Computed values

Calculations on ScGe2NbO8 (space group I-4, no. 82) with GGA-PBEsol yield an a of 4.791 Å and a c of 10.41 Å.
Calculations on GaPO4(1 0 0) (space group I-4, no. 82) (4.9 Å film) with WC yield an ionization potential of 8.18 eV.
With HSE06@PBE, we obtain for a sheet of BeSnS2 (space group Cm, no. 8) (2 layers) (remark: doubtful) a conduction band minimum below the vacuum level of 4.18 eV.
Calculations on O_F in cubic perovskite CdCsF3 (space group Pm-3m, no. 221) (16.7% O) with GGA-PBEsol yield a net spin magnetization integrated over the cell of 1 Bohr magnetons and a highest spin magnetic moment among all atomic sites of 0.771 Bohr magnetons.